Calculated properties

Calculations on the (11-20) surface of Ag2Cu2In (R-3m) (10.1 Å film) with DFT (PBEsol) yield a calculated band gap of 0.0 eV.